DFT results

crystal	space group	case	method	remark	result
AlN(0001), with OH on three in four of the top Al atoms and H2O on the rest, after adsorbing 6.0 HCl per nm²	-	1.00 nm² cell	r²SCAN+rVV10	a rebuilt layer, which a real surface needn't reach; from a provisional projection; the polar slab has an unscreened field; the starting surface has a lower form	pre-modification mean ICOHP of the back bonds to N that survive, at surface Al that becomes bonded to 1 added Cl -5.58 eV; avg. ICOHP (Al–N back bonds, intact), after modification, surface Al bound to 1 added Cl -5.54 eV
initially bare ZrN(100), after replacing 4.8 N per nm² by 3 F each	-	0.84 nm² cell	rev-vdW-DF2//r²SCAN+rVV10	a rebuilt layer, which a real surface needn't reach	surface work function 4.88 eV; shift in work function (ΔΦ) caused by the surface modification 2.16 eV
the transition state of the gas-phase abstraction Mo((CH3)3CN)2(N(CH3)2)2 + OH → Mo(CH3C(CH2)(CH3)N)((CH3)3CN)(N(CH3)2)2 + H2O	-	doublet path	ωB97X-D3(BJ)	-	r_C–H (breaking bond) 1.23 Å; MBO(C–H) for the breaking bond 0.66; incipient O–H bond distance 1.29 Å; Mayer's bond order for the nascent oxygen-hydrogen bond 0.41
H interstitial near the Si(111) interface with SiO$_{2}$	-	0.8 Å into the amorphous SiO2 from interface 2, bonded to 1 O at charge +1, bonded to 1 Si at charge -1	HSE06	one site in one model; its rebonding leaves an atom further out short of a bond	M$_{tot}$ (spin) for charge state 0 1 μB; shortest bond length of the H atom, to Si, charge state 0 1.488 Å; IAO charge of the H atom, charge state 0 -0.13 e; highest Hirshfeld atomic spin density, on Si, q = 0 0.42 μB
the reaction Ir(cod)(Cp)* + O* → Ir(cyclo[CCH2CH2CHCHCH2CH2CH])(Cp)* + OH* on Ir(100)	-	cod: 1,5-cyclooctadiene	harmonic transition-state theory on r²SCAN+rVV10//rev-vdW-DF2	the same calculation in rev-vdW-DF2 missed its lab check on barriers; a lower path, on which other bonds change too, may exist; a much lower path may exist	200 °C forward rate constant per site at unit coverages, log10(k/s⁻¹) -7.9; 300 °C forward rate constant per site at unit coverages, log10(k/s⁻¹) -4.3; 400 °C forward rate constant per site at unit coverages, log10(k/s⁻¹) -1.7
O3 adsorbed on Ru(0001) precovered with 2.9 tmm per nm²	-	1.02 nm² cell, tmm: trimethylenemethane	optB88-vdW//rev-vdW-DF2	the same calculation in rev-vdW-DF2 missed its lab check on clean surfaces; the program warned about an electronic state; includes a transfer of charge that depends on the cell, and is probably overstated; an adsorbed state may be short-lived; only a state on top of the layer, and a chemisorbed one may have been missed; it may split as it lands	adsorption energy ΔE$_{ads}$ (exothermic negative) -0.94 eV
TiO$_{2}$	No. 136	rutile-type structure, in tension along [110], other stresses relaxed	r2SCAN	past the first instability in r2SCAN	min. Ti-O distance at max. stress (neighbors defined at zero strain) 1.9 Å; d$_{max}$(Ti–O) at peak stress over pairs that are neighbors at zero strain 2.36 Å
hydroxylated α-Al2O3(0001), with 15.3 bridging OH per nm²	-	reaction O-H* + O-Zn(OH)* → (O)2Zn* + H2O (condensation; following O-H* + ZnMe2 → O-ZnMe* + CH4 and then O-ZnMe* + H2O → O-Zn(OH)* + CH4; the grafted Zn is bonded to one O and two OH of the surface), 1.37 nm² cell	HSE06-D3(BJ)//r²SCAN+rVV10	-	energy of the slab's lowest unoccupied state relative to the vacuum level after reaction and removal of any gas-phase product -2.75 eV
rutile SnO2	P42/mnm	Cr on Sn's site, charge -1, spin 3/2, about D2h symmetry, nucleus: Sn with 6 O at 2.04 to 2.09 Å, 3.68 Å from the atom with the most spin, mean of 4 alike	PBEsol on HSE06 geometries	not a gapped ground state in this method; the isotropic part lacks core polarization	¹¹⁹Sn isotropic hyperfine parameter -122 MHz; anisotropic ¹¹⁹Sn hyperfine coupling constant b (A∥ = a + 2b) -1.09 MHz
Ti$_{5}$Si$_{3}$	No. 193	interstitial Be (Be$_{i}$)	RPBE on r²SCAN geometries	not checked against measurements	solution energy of Be relative to bulk Be 0.75 eV
glassy Na$_{2}$Si$_{2}$O$_{5}$	-	reaction Na-O + H2 → Na-H + H-O of one molecule with one Na-O bond, at one 2.23 Å bond picked as typical, with the attacked Na bonded to 5 O, and the leaving O to 1 Si and 3 Na at angles of 97°, 97° and 134° to the bond	PBE0-D3(BJ) on r²SCAN+rVV10 geometries	a learned potential made the glass; the attacked bond doesn't fully break	calculated gamma-point energy gap of the simulation cell at the TS geometry 4.90 eV; calculated Γ-point band gap of the product supercell 4.87 eV
InGaZnO4 (R3m) with As on 11.1% of the Zn sites (1.4×10²¹ cm⁻³)	-	crystal with Ga and Zn in separate layers, periodic array of neutral dopants, at the undoped r2SCAN lattice, site symmetry 1, no spin-orbit coupling	LAK on r²SCAN geometries	the same calculation in HSE06 missed its lab check; another form is close in energy, and other methods may prefer it	calculated bandgap shift of the undoped host with the same number of added electrons and a uniform compensating background 0.017 eV; absorption-edge blueshift for the pristine host with as many added electrons and a uniform compensating background 1.343 eV; Drude effective mass of the pure host with as many conduction electrons on a homogeneous positive background 0.465 m_e; bare plasma frequency ω$_{p}$ of the dopant-free host with equally many electrons in jellium 2.01 eV
MoC	No. 187	vacancy-mediated migration of Os, on Mo's site, paired with a vacancy of Mo	RPBE on r²SCAN geometries	the same calculation in r2SCAN missed its lab check	activation energy of diffusion at a fixed vacancy concentration 3.01 eV
amorphous In2O3	-	O atom (bonded to 3 In at 2.10 to 2.23 Å), defect-free, quenched sample 7	r²SCAN with semicore states	such values missed their lab check; a learned potential made the glass	¹⁷O quadrupolar coupling constant C_Q 5.11 MHz
Aurivillius-phase SrBi2Ta2O9	Cmc21	B on Ta's site, with the pure elements as reservoirs	HSE06	a hybrid suits this metal reservoir poorly; not checked against measurements	defect formation energy at mid-gap 5.78 eV; defect charge state q (E$_{F}$ at midgap) -2 e; formation energy at the VBM for charge state -2 9.54 eV
reaction Ti(N(CH3)2)2Cl2* → Ti(N(CH3)2)Cl2* + N(CH3)2* on Si-terminated C54-TiSi2(111) precovered with 8.8 Si per nm²	-	1.36 nm² cell	RPBE//rev-vdW-DF2	DFT didn't follow the whole path	apparent activation barrier, referenced to the gas-phase reactant 1.18 eV
diffusion of subsurface H toward the Si/Ti-terminated TiSi(210) surface	-	axes b < c < a, the most weakly bound atom of an adsorbed layer of 10.3 H atoms/nm² (10 per cell), with the others left on the surface, from its most stable site 2.15 to 4.3 Å deep to that up to 2.15 Å deep	rev-vdW-DF2	not checked against measurements; the saddle leads to a state with another adatom moved	overall activation energy (no ZPE) 0.75 eV; ZPE correction to the activation energy 0.02 eV; pre-exp. factor (300 °C) 9.4e+12 s⁻¹
amorphous oxide of In and Zn in the atomic ratio 1:3	-	H atom (of a hydroxyl; nearest O at 0.977 and 1.96 Å; its O has Zn at 2.03 Å (which has 5 O), In at 2.23 Å (5 O)) at two interstitial H from a split H2 (charge 0; as one H on metal and a hydroxyl; the metals nearest to either H are Zn at 1.6 Å, Zn at 1.7 Å, Zn at 2.5 Å, Zn at 2.5 Å and In at 2.7 Å)	LAK on r²SCAN geometries	such values missed their lab check, which had only other elements; a learned potential made the glass; includes a lasting rearrangement of the glass	quadrupolar coupling C_Q(²H) 0.260 MHz; η (EFG) 0.01
interstitial O near the interface of amorphous SiO2 on amorphous InGaZnO4 (model 2)	-	0.4 Å into the amorphous SiO2 from interface 2, bonded to 2 O at charge +2, bonded to 1 Si + 2 Zn at charge -2	HSE06	one site in one model; this method missed its lab check	E$_{t}$ − E$_{v}$ (+1/0), a-SiO$_{2}$ 2.04 eV; conduction band minimum of amorphous SiO$_{2}$ minus the (+1/0) charge transition level 5.43 eV
β-ZrF$_{4}$(100) with one additional formula unit of ZrF$_{4}$	-	reaction Zr* + 4 F* + 2 Hacnac(g) → ZrF2(acnac)2(g) + 2 HF(g) (acnac = 4-iminopent-2-en-2-olate) at the added Zr atom (originally bonded to 6 F), 1.54 nm² cell	rev-vdW-DF2//r²SCAN+rVV10	r2SCAN+rVV10 missed its lab check on which materials etch	ΔE$_{rxn}$ per atom removed (overall reaction) 1.44 eV
amorphous In-Ga-Zn oxide (In:Ga:Zn = 2:1:1)	-	hydroxyl's O at interstitial H (charge +1)	r²SCAN with a full core hole	such values missed their lab check; a learned potential made the glass; some sites aren't minima in HSE06; some sites include a lasting rearrangement of the glass	mean O K-edge absorption onset over 33 sites (cross-section threshold 0.25 Mb, 1 eV broadening, calibrated to the measured ZnO peak) 533.49 eV; minimum O K-edge absorption onset over 33 sites (cross-section threshold 0.25 Mb, 1 eV broadening, calibrated to the measured ZnO peak) 532.72 eV; photon energy at which the O K-edge absorption cross-section rises to 0.25 Mb (highest of 33 sites, 1 eV broadening, calibrated on the experimental ZnO peak) 534.55 eV; spread (1 s.d.) of the X-ray absorption onset at the oxygen K edge among 33 sites 0.44 eV; mean O K-edge onset energy of the 7 sites coordinated by 2 In and 1 Zn (at a cross section of 0.25 Mb, 1 eV broadening, aligned to the experimental ZnO peak) 533.16 eV; mean O K-edge absorption onset over the 8 sites bonded to 3 In (cross-section threshold 0.25 Mb, 1 eV broadening, calibrated to the measured ZnO peak) 533.27 eV
HfZrO$_{4}$	No. 7	La-H pair (La$_{Zr}$–H$_{i}$), polar orthorhombic phase, Hf and Zr in alternate (001) planes, charge +1, spin 1/2, about C1 symmetry, nucleus: Zr with 7 O at 2.02 to 2.27 Å, 2.12 Å from the atom with the most spin	DD-PBE0 on HSE06 geometries	a lower, rearranged state exists; the isotropic part is numerically unsure by about 3 MHz; the isotropic part lacks core polarization	a$_{iso}$(⁹¹Zr) 14.8 MHz
H-Ge(111) surface with each top Ge atom singly terminated	-	etch step (*Ge)GeH2Cl → *GeCl + GeH2(g) (GeH2 leaving), 1.25 nm² cell	HSE06-D3(BJ)//r²SCAN+rVV10	its k-points omit Γ, so the gap may be too wide	calculated E$_{gap}$ (thin slab, incl. surface states, before reaction) 1.82 eV; slab HOMO energy vs. vacuum before the reaction step -5.11 eV; E$_{LUMO}$ − E$_{vac}$ of the slab before reaction -3.29 eV; calculated post-step slab gap (thin slab, incl. surface states, free of gaseous products) 1.82 eV; position of the slab's highest occupied electronic level after the step and loss of any gaseous product (vacuum level set to zero) -5.18 eV; slab LUMO energy vs. vacuum after reaction, with any gas-phase product removed -3.36 eV
gas-phase dissociative ionization e⁻ + SnMe2(NMe2) → SnMe2 + NMe2⁺ (rearranged) + 2 e⁻	-	-	r²SCAN-D4//ωB97X-D3(BJ)	not checked against measurements	thermochemical threshold at 0 K 7.57 eV
monoclinic ZrO2	P21/c	Ti on Zr's site next to interstitial O, charge -2	r2SCAN	-	Q_Zr (Bader, single atom at r = 3.7 Å from the defect centre) 2.65 e; Q_O (Bader, single atom at r = 3.7 Å from the defect centre) -1.28 e; Q_O (Bader, single atom at r = 4.1 Å from the defect centre) -1.37 e; Q_O (Bader, single atom at r = 4.4 Å from the defect centre) -1.35 e
8-formula-unit KTaO$_{3}$ perovskite supercell with 1 Nb substituted for Ta	-	stress-free, space group R3m, pseudocubic axes a ≤ b ≤ c, single domain at 0 K and fixed strain	r²SCAN+rVV10 with PBEsol's Born charges and ε∞	this method missed its lab check; functionals disagree on whether it's polar; the soft mode is very sensitive to the pseudopotentials; the cell is polar, so this may be a frozen ferroelectric's response	orientationally averaged static dielectric constant 268; static relative permittivity along the a axis 268; static dielectric constant along b 268; static permittivity ε$_{c}$ 268
amorphous oxide of Ga and Zn in the atomic ratio 1:5	-	Zn atom (bonded to 4 O; 2.54 Å from the defect) at interstitial H (charge -1; as a hydroxyl; nearest metals Zn at 2.5 Å, Zn at 2.5 Å, Zn at 3.3 Å, Zn at 3.4 Å and Zn at 3.6 Å)	LAK on r²SCAN geometries	such values missed their lab check; a learned potential made the glass; it may ionize in a larger cell; metals trap two of the electrons, and in HSE06 such forms are almost never as stable as charge +1	nuclear quadrupole coupling constant C_Q of ⁶⁷Zn 12.8 MHz
reaction Rh(CH2CHCHCH2)(Cp)* → Rh(CH2CHCHCH2)* + (Cp)* on Rh(211) precovered with 7.9 O per nm²	-	1.78 nm² cell	r²SCAN+rVV10//rev-vdW-DF2	the same calculation in rev-vdW-DF2 missed its lab check on clean surfaces' barriers; the layer rearranges into a higher form than its reference, and a lower one may exist; the saddle is mainly another motion than the bond's breaking; the slab's lower magnetic state isn't used	transition-state energy relative to the adsorbed reactant 0.52 eV; apparent activation barrier, referenced to the gas-phase reactant -1.81 eV
clean Mo(110)	-	ordered monolayer of the carboxylic acid C13H10O2 (R-COOH → RCOO* + ½ H2, R = biphenyl-4-yl)	optB88-vdW on rev-vdW-DF2 geometries	not checked against measurements; a small difference, which magnifies errors; at one density or more, a carboxylate has bent over, and binds through its carbon too	energy change per molecule added on taking the packing density from 3.58 to 4.09 per nm² (negative if energy is released) -2.7 eV
substitutional hydrogen on an oxygen site, H_O, in amorphous indium tungsten zinc oxide (In:W:Zn = 3:1:2)	-	mean over sites	DD-PBE0	a learned potential made the glass; not checked against measurements	energy change per H on filling the vacancy from H$_{2}$ gas (negative if energy is released), charge state 0 when empty and +1 when filled, E$_{F}$ = E$_{C}$ 0.59 eV; energy change per H on filling the vacancy from H$_{2}$ gas (negative if energy is released), charge state +2 when empty and +1 when filled, E$_{F}$ = E$_{C}$ -1.14 eV
ceria (CeO$_{2}$)	No. 225	Zr at the Ce position (Zr$_{Ce}$), with the pure elements as reservoirs	HSE06	a hybrid suits this metal reservoir poorly; not checked against measurements	defect formation energy at mid-gap 1.12 eV; defect charge state q (E$_{F}$ at midgap) 0.00 e; formation energy at the VBM for charge state +3 -2.71 eV; formation energy at the VBM for charge state +2 -1.81 eV; formation energy at the VBM for charge state 0 1.12 eV
RhSi	Pnma	P trapped at a vacancy of Rh, P next to 5 Rh and 3 Si, one Si atom moved from its own site to a site of Rh, including the vacancy's formation, P taken from P2 gas, removed Rh referred to the pure element	PBEsol on rescaled r²SCAN geometries	not checked against measurements	energy of solution ΔE$_{sol}$ (ZPE not included) 1.73 eV; solution energy including r2SCAN zero-point energy 1.77 eV